1. Tl-doped 3C-SiC (F-43m) with 6.25% of the C sites substituted (3.0×10²¹ cm⁻³), periodic array of neutral dopants, at the undoped r2SCAN lattice, no spin-orbit coupling: TASK on r2SCAN geometries (remark: not checked against measurements; the valence band edge is ill-defined) calculated mean energy of the majority-spin Tl p level in the gap above the valence band edge 1.58 eV, calculated onset of the majority-spin Tl p-derived gap state above the VBM 1.04 eV, calculated upper edge of the majority-spin thallium p level in the band gap above the valence-band maximum 2.08 eV, filling fraction of the majority-spin Tl p impurity level within the gap 85 %, percentage of the majority-spin Tl p in-gap level residing on the Tl atom 32 %